DFT results

compound; symmetry; system; measured; functional; remark; result
AgNi3N; Pm-3m, no. 221; -; -; r²SCAN; -; "density 9.07 g/cm^3; energy relative to competing phases 9 meV per atom; cohesive energy 4.32 eV/atom; electronic DOS g(E_F) 0.64 per eV per atom"
MgNaPO4; I-4, no. 82; -; -; r²SCAN; -; high-frequency dielectric constant 2.23
Ga2NiCa; Cmcm, no. 63; -; -; r²SCAN; -; formation energy from the elements -0.50 eV/atom
Sc4N2S3; C2/m, no. 12; -; -; r²SCAN+rVV10; -; "largest principal effective mass of holes 4.50 m_e; separation ΔE between the top valence band and the next lower band at the hole band edge 0.99 eV; minimum interband spacing to the next-higher band over near-edge electron states 0.97 eV; smallest energy separation to the next band among states near the valence band maximum 0.51 eV; limited electron density-of-states effective mass 1.40 m_e"
TiO2; P21/c, no. 14; -; TiO2 (rutile, P42/mnm): electronic permittivity 7.37 (weighted mean over directions); r²SCAN; -; "high-frequency dielectric constant 6.79; wavenumber of the softest optical phonon 50 cm⁻¹; highest Γ-point phonon frequency including LO–TO splitting 838 cm⁻¹; largest principal refractive index 2.67; largest principal Born effective charge of Ti 7.17 e"
GaSiS; R-3m, no. 166; -; -; r²SCAN+D4; -; electron band mass 0.23 m_e
Li2CS3; C2/c, no. 15; -; -; LDA; -; "TDDFT absorption depth at 30.4 nm 196.0 nm; TDDFT absorption depth at 58.4 nm 19.4 nm; reflectance at a wavelength of 30.4 nm from time-dependent density functional theory 0.15 %; reflectance at a wavelength of 58.4 nm from time-dependent density functional theory 5.5 %; optical penetration depth at 30.4 nm divided by that at 58.4 nm 10.1"
Al2Y3Si4; P-6m2, no. 187; -; -; r²SCAN; -; cell volume per atom 19.8 Å^3/atom
RhRbP; P4/nmm, no. 129; -; -; optB86b-vdW; -; "density 4.32 g/cm^3; energy relative to competing phases 0 meV per atom; electronic DOS g(E_F) 0.55 per eV per atom"
TiPmSbO6; P312, no. 149; -; -; r²SCAN; 4f moments left out; net magnetic moment μ 0.00 μB/atom
BaY2ZnO5; Pnma; -; -; r²SCAN; -; calculated minimum vertical gap between the valence and conduction bands 3.67 eV
ReSc2C2; C2/m, no. 12; -; -; r²SCAN+rVV10; -; "density 7.21 g/cm^3; energy relative to competing phases 61 meV per atom; cohesive energy 6.93 eV/atom; electronic DOS g(E_F) 0.38 per eV per atom"
Sc2LiF7; P4/mbm, no. 127; -; -; r²SCAN; -; formation energy from the elements -3.97 eV/atom
PtLu2O4; Cmce, no. 64; -; -; r²SCAN; -; cell volume per atom 12.7 Å^3/atom
AgCsP2O6; C2, no. 5; gap: G0W0; -; the Bethe-Salpeter equation (on r²SCAN's bands); -; "BSE binding energy of the lowest singlet exciton 1.793 eV; energy difference ΔE between the first non-dark singlet state and the lowest singlet state 0.000 meV; exciton singlet–triplet splitting 520.3 meV"
Li3Cu; Pm-3m; -; -; PBEsol with the coupling to phonons; -; linear specific heat coefficient 4.89 mJ/(mol K²)
PtW; P4/mmm, no. 123; -; -; r²SCAN; -; formation energy from the elements -0.16 eV/atom
InLa2; Cmmm, no. 65; -; -; r²SCAN; -; "density 6.71 g/cm^3; energy relative to competing phases 65 meV per atom; cohesive energy 3.85 eV/atom; electronic DOS g(E_F) 1.36 per eV per atom"
K2Ta2NiAs4; C222; -; -; r²SCAN+rVV10; -; formation energy from the elements -0.51 eV/atom
Ag2GaSe2I; Cc; -; -; DD-r²SCANH with spin-orbit coupling; -; calculated band gap 1.90 eV
Nb3CuO8; P21/c, no. 14; -; -; r²SCAN+rVV10; -; net magnetic moment μ 0.00 μB/atom
1T-TaS2; -; -; -; r²SCAN, for the best-conducting or the mean polarisation; -; "photon energy for an interband contribution of 1 to the imaginary permittivity (light polarized along the best-conducting direction or polarization-averaged) 0.57 eV; lowest plasmon energy for the electric field along the most conductive direction or averaged over directions 21.97 eV"
ZrICl; Pm; -; -; r²SCAN+rVV10; -; net magnetic moment μ 0.00 μB/atom
RbKSn2O3; R-3m; -; -; HSE06; -; calculated band gap 1.73 eV